compound	case	theory	remark	result
amorphous SiO2 with 4.1 OH per nm²	reaction C3H9Si* + H2 → C3H10Si + H* at a full inhibitor layer of (diethylamino)trimethylsilane (bound by SiMe3(NEt2) + H* → SiC3H9* + C4H11N; 2.8 per nm²), 1.45 nm² cell, gas at 10 Pa	transition-state theory on ωB97M-V//r²SCAN+rVV10	r2SCAN+rVV10 missed its lab check on layers' densities and losses; one patch of a glass that a learned potential made; the slab has a lower form	Arrhenius activation energy of the reaction from the adsorbed state (250 °C) 2.59 eV; log10 of the rate constant of the reaction from the adsorbed state in s⁻¹ (250 °C) -16.0; log10 of the reverse rate constant in s⁻¹ (250 °C) -4.2; log10 of the rate constant of desorption of the gaseous product in s⁻¹ (250 °C) 12.8; log10 of the reaction probability per collision (250 °C) -27.6
amorphous HfO₂ film surface with an areal OH density of 6.7/nm²	reaction Hf(NEtMe)4 → HfC12H32N4(H)* (in which the surface's O-H bond parts, with what it took from the surface in brackets; Hf(NEtMe)4 = tetrakis(ethylmethylamido)hafnium) at a full inhibitor layer of acetic acid (bound by AcOH + OH* → C2H3O2* + H2O; 6.7 per nm²), less one molecule per cell,, surface cell area 1.19 nm², p = 10 Pa	transition-state theory on r²SCAN+rVV10	not checked against measurements; crowded by its periodic images; one patch of a glass that a learned potential made; with estimated vibrations	Arrhenius activation energy of the reaction from the adsorbed state (250 °C) 0.78 eV; log10 of the prefactor of the reaction from the adsorbed state in s⁻¹ (250 °C) 13.1; log10 of the rate constant of the reaction from the adsorbed state in s⁻¹ (250 °C) 5.6; log10 of the forward rate per site in s⁻¹, ignoring the reverse reaction (250 °C) -5.8
bare Mo(110)	reaction MoCl5 → MoCl4* + Cl* at a full inhibitor layer of hexafluoroacetylacetone (enol) (bound by Hhfac → C5HO2F6* + ½ H2; 2.6 per nm²), 1.54 nm² cell, gas at 10 Pa	transition-state theory on optB88-vdW//r²SCAN+rVV10	not checked against measurements; from a constrained structure, not a true saddle; the top may be a constrained point on the way into the layer; with estimated vibrations	Arrhenius activation energy of the reaction from the adsorbed state (400 °C) 1.08 eV; log10 of the rate constant of the reaction from the adsorbed state in s⁻¹ (400 °C) 4.1; log10 of the forward rate per site in s⁻¹, ignoring the reverse reaction (400 °C) -5.1
bare (110) face of tungsten	reaction [C4H10O3P]H* + Hf(OtBu)4 → [C4H10O3P]Hf(OtBu)3* + tBuOH (Hf(OtBu)4 = tetrakis(tert-butoxo)hafnium) at a full inhibitor layer of butylphosphonic acid (bound by BuPO3H2 → PC4H10O3* + ½ H2; 5.4 per nm²), surface cell area 1.48 nm², p = 10 Pa	transition-state theory on optB88-vdW//r²SCAN+rVV10	not checked against measurements; a lower path may exist; from a constrained structure, not a true saddle; with estimated vibrations	Arrhenius activation energy of the reaction from the adsorbed state (250 °C) 6.21 eV; log10 of the rate constant of the reaction from the adsorbed state in s⁻¹ (250 °C) -50.1; log10 of the reaction probability per collision (250 °C) -60.4
bare (0001) face of ruthenium	reaction Ru(tmm)(CO)3 → C7H5O3Ru* + H* (by C-H scission; Ru(tmm)(CO)3 = tricarbonyl(trimethylenemethane)ruthenium) at a full inhibitor layer of thiophene (bound by thiophene → C4H4S*; 2.5 per nm²), less one molecule per cell,, surface cell area 1.57 nm², p = 10 Pa	transition-state theory on r²SCAN+rVV10	not checked against measurements; from a constrained structure, not a true saddle; the rate leaves out the wait in a deeper state, so may be far too fast; the top may be a constrained point on the way into the layer; with estimated vibrations	Arrhenius activation energy of the reaction from the adsorbed state (250 °C) 0.16 eV; log10 of the prefactor of the reaction from the adsorbed state in s⁻¹ (250 °C) 12.8; log10 of the rate constant of the reaction from the adsorbed state in s⁻¹ (250 °C) 11.3; log10 of the reverse rate constant in s⁻¹ (250 °C) -3.5; log10 of the reaction probability per collision (250 °C) -0.1
non-crystalline Al₂O₃ with an areal fluorine density of 7.2 atoms nm⁻²	reaction F* + HfCl4 → Cl* + HfFCl3, surface cell area 1.11 nm², p = 10 Pa	transition-state theory on HSE06-D3(BJ)//r²SCAN+rVV10	r2SCAN+rVV10 missed its lab check on sticking probabilities; a higher saddle may lie on the way; a lower path may exist; includes a rearrangement of the surface; one patch of a glass that a learned potential made; other bonds change too; the saddle may be that of another motion; the slab has a lower form; with estimated vibrations	Arrhenius activation energy of the reaction from the adsorbed state (250 °C) 0.91 eV; log10 of the rate constant of the reaction from the adsorbed state in s⁻¹ (250 °C) 4.2
hydroxylated (1̄11) surface of monoclinic ZrO₂, with 4.5 bridging OH groups per nm²	reaction O-H* + Si(nPr)(OMe)3 → O-Si(nPr)(OMe)2* + MeOH (Si(nPr)(OMe)3 = trimethoxy(propyl)silane), surface cell area 1.33 nm², p = 10 Pa	transition-state theory on rev-vdW-DF2//r²SCAN+rVV10	this method missed its lab check on sticking probabilities; includes a rearrangement of the surface	Arrhenius activation energy of the reaction from the adsorbed state (250 °C) 0.44 eV; log10 of the rate constant of the reaction from the adsorbed state in s⁻¹ (250 °C) 9.0
bare (111) face of copper	reaction HfI4 → HfI3* + I* at a full inhibitor layer of 3-hexyne (bound by hexyne → C6H9* + ½ H2; 2.7 per nm²), less one molecule per cell,, surface cell area 1.48 nm², p = 10 Pa	transition-state theory on optB88-vdW//r²SCAN+rVV10	not checked against measurements; the inhibitors move aside, over an unknown barrier; with estimated vibrations	Arrhenius activation energy of the reaction from the adsorbed state (250 °C) 0.10 eV; log10 of the rate constant of the reaction from the adsorbed state in s⁻¹ (250 °C) 12.2; log10 of the reverse rate constant in s⁻¹ (250 °C) 9.0; log10 of the reaction probability per collision (250 °C) 0.0
noncrystalline TiO₂ having OH at an areal density of 4.1 per nm², plus the surface species produced by Ru(dmbd)(CO)₃ → Ru(dmbd)(CO)₂* + CO	reaction Ru(dmbd)(CO)2* + H2 → Ru(dmbd)(CO)2(H2) (which leaves the surface), surface cell area 1.46 nm², p = 10 Pa	transition-state theory on HSE06-D3(BJ)//r²SCAN+rVV10	not checked against measurements; one patch of a glass that a learned potential made	Arrhenius activation energy of the reaction from the adsorbed state (250 °C) 0.69 eV; log10 of the rate constant of the reaction from the adsorbed state in s⁻¹ (250 °C) 6.2; log10 of the reverse rate constant in s⁻¹ (250 °C) 7.8; Arrhenius activation energy of desorption of the gaseous product (250 °C) 0.80 eV; log10 of the rate constant of desorption of the gaseous product in s⁻¹ (250 °C) 10.2; log10 of the reaction probability per collision (250 °C) -5.5
bare (0001) face of cobalt	reaction Hf(NMe2)4 → C8H23HfN4* + H* (by C-H scission; Hf(NMe2)4 = tetrakis(dimethylamido)hafnium) at a full inhibitor layer of (dimethylamino)trimethylsilane (bound by SiMe3(NMe2) → SiC5H14N* + ½ H2; 2.0 per nm²), less one molecule per cell,, surface cell area 1.47 nm², p = 10 Pa	transition-state theory on rev-vdW-DF2//r²SCAN+rVV10	not checked against measurements; an unconfirmed saddle; with estimated vibrations	Arrhenius activation energy of the reaction from the adsorbed state (250 °C) 0.60 eV; log10 of the rate constant of the reaction from the adsorbed state in s⁻¹ (250 °C) 4.1; log10 of the reverse rate constant in s⁻¹ (250 °C) 0.7; log10 of the reaction probability per collision (250 °C) -6.3
Si(100)-2×1:Cl, with a single Cl on every dimer atom	reaction HfCl4 → HfCl4 (which only trades Cl with the surface, and is left with no bond to it), surface cell area 1.18 nm², p = 10 Pa	transition-state theory on HSE06-D3(BJ)//r²SCAN+rVV10	r2SCAN+rVV10 missed its lab check on sticking probabilities	Arrhenius activation energy of the reaction from the adsorbed state (250 °C) 0.80 eV; log10 of the rate constant of the reaction from the adsorbed state in s⁻¹ (250 °C) 3.5; log10 of the forward rate per site in s⁻¹, ignoring the reverse reaction (250 °C) -5.3
clean TiN(100) surface	reaction Mo(NtBu)2(NMe2)2 → Mo(NtBu)2(NMe2)* + NMe2* (Mo(NtBu)2(NMe2)2 = bis(tert-butylimido)bis(dimethylamido)molybdenum), surface cell area 1.78 nm², p = 10 Pa	transition-state theory on r²SCAN+rVV10	this method missed its lab check on sticking probabilities	Arrhenius activation energy of the reaction from the adsorbed state (250 °C) 1.31 eV; log10 of the prefactor of the reaction from the adsorbed state in s⁻¹ (250 °C) 13.6; log10 of the rate constant of the reaction from the adsorbed state in s⁻¹ (250 °C) 0.9; log10 of the reverse rate constant in s⁻¹ (250 °C) 0.6; log10 of the forward rate per site in s⁻¹, ignoring the reverse reaction (250 °C) 0.9
a-MoO₃ with 4.1 OH/nm² (Mo native oxide model)	reaction O-[C6H11]* + HfCl4 → O-HfCl3* + [C6H11]Cl at a full inhibitor layer of 3-hexyne (bound by hexyne + H* → C6H11*; 2.7 per nm²), surface cell area 1.46 nm², p = 10 Pa	transition-state theory on rev-vdW-DF2//r²SCAN+rVV10	not checked against measurements; from a constrained structure, not a true saddle; its electronic state is in doubt; one patch of a glass that a learned potential made; other bonds change too; with estimated vibrations	Arrhenius activation energy of the reaction from the adsorbed state (250 °C) 0.85 eV; log10 of the rate constant of the reaction from the adsorbed state in s⁻¹ (250 °C) 5.4; log10 of the reverse rate constant in s⁻¹ (250 °C) 9.1; log10 of the reaction probability per collision (250 °C) -4.8
amorphous Si₃N₄ film surface with NH₂ and NH site densities of 4.3 and 4.3 nm⁻², respectively	reaction [C2H3O2]* + Mo(CO)6 → [C2H3O2]Mo(CO)5* + CO at a full inhibitor layer of acetic acid (bound by AcOH + NH2* → C2H3O2* + NH3; 4.3 per nm²), less one molecule per cell,, surface cell area 1.16 nm², p = 10 Pa	transition-state theory on HSE06-D3(BJ)//r²SCAN+rVV10	not checked against measurements; its edge-sharing tetrahedra may be unusually reactive; one patch of a glass that a learned potential made; the slab has a lower form; with estimated vibrations	Arrhenius activation energy of the reaction from the adsorbed state (250 °C) 1.26 eV; log10 of the rate constant of the reaction from the adsorbed state in s⁻¹ (250 °C) 0.7; log10 of the reverse rate constant in s⁻¹ (250 °C) 6.8; log10 of the reaction probability per collision (250 °C) -10.6
AlN(0001) with every outermost Al atom capped, 75% by NH₂ and 25% by NH₃	reaction N-H* + Hf(OtBu)4 → N-Hf(OtBu)3* + tBuOH (Hf(OtBu)4 = tetrakis(tert-butoxo)hafnium), surface cell area 1.00 nm², p = 10 Pa	transition-state theory on r²SCAN+rVV10	this method missed its lab check on sticking probabilities; crowded by its periodic images; the polar slab has an unscreened field	Arrhenius activation energy of the reaction from the adsorbed state (250 °C) 1.04 eV; log10 of the prefactor of the reaction from the adsorbed state in s⁻¹ (250 °C) 8.1; log10 of the rate constant of the reaction from the adsorbed state in s⁻¹ (250 °C) -1.9; log10 of the reaction probability per collision (250 °C) -11.3
OH-terminated wz-CoO(0001), 5.7 bridge-bonded OH per nm², a model for cobalt's native oxide	reaction O-H* + HfCl4 → O-HfCl3* + HCl at a full inhibitor layer of butanethiol (bound by BuSH + OH* → C4H9S* + H2O; 5.7 per nm²), less one molecule per cell,, surface cell area 1.40 nm², p = 10 Pa	transition-state theory on optB88-vdW//r²SCAN+rVV10	not checked against measurements; from a constrained structure, not a true saddle; the top may be a constrained point on the way into the layer; this method nearly closes the oxide's gap; with estimated vibrations	Arrhenius activation energy of the reaction from the adsorbed state (250 °C) 1.04 eV; log10 of the rate constant of the reaction from the adsorbed state in s⁻¹ (250 °C) 2.4; log10 of the reaction probability per collision (250 °C) -6.8
clean Si₀.₅Ge₀.₅(100)-p(2×2) with buckled dimers	reaction SiHCl3 → SiHCl2* + Cl*, surface cell area 1.22 nm², p = 10 Pa	transition-state theory on optB88-vdW//r²SCAN+rVV10	r2SCAN+rVV10 missed its lab check on sticking probabilities; a lower path may exist; one random arrangement of the alloy	Arrhenius activation energy of the reaction from the adsorbed state (250 °C) 0.39 eV; log10 of the rate constant of the reaction from the adsorbed state in s⁻¹ (250 °C) 8.0; log10 of the reverse rate constant in s⁻¹ (250 °C) -5.5; log10 of the reaction probability per collision (250 °C) -4.0
a-Si₂N₂O (NH₂: 1.7 nm⁻², OH: 3.4 nm⁻², NH: 3.4 nm⁻²)	reaction PH3 → PH2* + H* (with the H going to the surface's N or O, opening one of the surface's Si-N bonds), surface cell area 1.18 nm², p = 10 Pa	transition-state theory on optB88-vdW//r²SCAN+rVV10	r2SCAN+rVV10 missed its lab check on sticking probabilities; its edge-sharing tetrahedra may be unusually reactive; one patch of a glass that a learned potential made; the slab has a lower form	Arrhenius activation energy of the reaction from the adsorbed state (250 °C) 1.90 eV; log10 of the rate constant of the reaction from the adsorbed state in s⁻¹ (250 °C) -7.1; log10 of the reverse rate constant in s⁻¹ (250 °C) -0.1; log10 of the forward rate per site in s⁻¹, ignoring the reverse reaction (250 °C) -14.3